Calculated properties

Task: estimate the PET-MAD-S 1.6 (machine-learned potential) result for Zn3PbSn2As2P4 (I212121).
Answer: E_form -0.2 eV per atom

Q: What does LDA give for the (010) surface of HfWO4 (Cmmm) (6.9 Å film) (remark: doubtful: it includes the strain energy of another functional's geometry)?
A: The surface energy σ is 1.2 J/m2.

Task: estimate the PBEsol result for ScTaMnCo (P4mm).
Answer: E_form -0.2 eV per atom

Q: What does r²SCAN give for a nanosheet of Hf2S3Se?
A: The CBM depth below vacuum is 5.0 eV.

Q: What does LAK give for CuPt-ordered InAlP2 (11-20) (R3m) (4.1 Å film)?
A: The CBM depth below vacuum is 3.5 eV.

Q: What does PBE+D3(BJ) give for a neutral selenium vacancy (V(Se)) (site 2 of 5) in a sheet of Sn3SSe5 (27-atom cell) (remark: doubtful)?
A: The ionization potential is 4.9 eV.

Q: What does MACE-MPA-0 (machine-learned potential) give for Al2SbAs (R3m)?
A: The volume per atom is 26 Å^3/atom.

Q: What does r²SCAN+D3(BJ) give for a nanosheet of thallous oxide (Tl2O) (R-3m) (2 layers)?
A: The cleavage energy is 0.4 J/m2.

Task: estimate the r²SCAN result for an indium dopant on a tin site (In(Sn)) (site 2 of 4) in Sn2Ge2C (Cm) (8.33% In).
Answer: lattice parameter along the a axis 12.98 Å, b-axis length 3.857 Å, lattice parameter c 9.894 Å, mean dopant–neighbour distance over the 2 closest atoms 2.307 Å and relative change in volume per atom -0.427 %

Q: What does PBEsol give for the (010) surface of PtCuSn2 (Pnnm) (7.0 Å film)?
A: The density of electronic states g(E) within roughly 0.2 eV on either side of the Fermi level is 0.517 states/eV per atom.

Q: What does WC give for a (0001) slab of Mn3Ir (about 8 Å thick, with Al for the outermost Mn)?
A: The electron work function is 4.7 eV.

Task: estimate the BLYP result for rhombohedral germanium monotelluride (11-20) (12.5 Å film).
Answer: ionization potential 4.4 eV

Task: estimate the PET-OMAD-S (machine-learned potential) result for a nanosheet of Ga2TeS.
Answer: frequency of the highest optical mode at Γ in the computed cell 305.4 cm-1

Task: estimate the PET-MAD-S 1.6 (machine-learned potential) result for an arsenic dopant on a silicon site (As(Si)) (next to 3 Ni and 6 Pd) in Pd3Ni3GeSi2 (P3) (1 in 6).
Answer: ΔE_sub 0.8 eV

Q: What does HSE06@PBE give for the (010) facet of lithium zinc germanate (Li2ZnGeO4) (C2/m) (7.3 Å film)?
A: The computed band gap is 4.0 eV.

Task: estimate the PBE result for PtIr (11-20) (R-3m) (6.9 Å film).
Answer: electron work function 5.1 eV